First-principles data

formula, symmetry, system, functional, remark, result
monoclinic HfO2, -, "complex of Si at the Hf position and In at the Hf position, charge 0, spin 1/2, about C1 symmetry, nucleus: O with 1 Si at 1.73 Å and 1 Hf at 2.22 Å, with the most spin", HSE06, "a lower, rearranged state exists", smallest-magnitude principal value of the ¹⁷O hyperfine tensor 14.0 MHz; ¹⁷O HFC principal value Aii (second largest in magnitude) 14.4 MHz; ¹⁷O HFC principal value Aii (greatest in magnitude) -236 MHz; core spin-polarisation contribution to A_iso(¹⁷O) 71.3 MHz
rhodium silicide RhSi, #62, Li at the Si position, optB86b-vdW on r2SCAN geometries, not checked against measurements, dissolution energy of Li with elemental bulk Li and Si as reference states 1.58 eV